S/Mo(110) with 10.7 S atoms nm⁻² adsorbed on the originally clean surface, lateral cell area of 0.84 nm² by RPBE//r²SCAN+rVV10 (remark: r2SCAN+rVV10 missed its lab check on level shifts) -> φ 4.98 eV, Φ(modified) − Φ(unmodified) 0.60 eV
adlayer of MoCp on Si-terminated tetragonal MoSi2(112), simulation cell of 1.24 nm² in the surface plane by rev-vdW-DF2 -> φ (coverage 0.8 nm⁻²) 3.98 eV, q_Bader per adsorbate (average, 0.8 nm⁻²) 0.24 e, φ (coverage 1.6 nm⁻²) 3.69 eV, q_Bader per adsorbate (average, 1.6 nm⁻²) 0.19 e, φ (coverage 2.4 nm⁻²) 3.71 eV, q_Bader per adsorbate (average, 2.4 nm⁻²) 0.14 e
iridium (space group Fm-3m, #225), freestanding (111) thin film (t = 0.67 nm), 3 atomic layers thick, top surface covered by an ordered nitrogen overlayer at 7.8 atoms nm⁻² by RPBE on rescaled r²SCAN geometries (remark: this method missed its lab check on elements' work functions) -> mean work function φ (upper and lower surfaces) 5.68 eV
surface-bound PF3 on the mixed Co/Si-terminated (110) plane of CoSi2, simulation cell of 1.21 nm² in the surface plane by rev-vdW-DF2 -> φ (coverage 5.8 nm⁻²) 5.57 eV, q_Bader per adsorbate (average, 5.8 nm⁻²) -0.09 e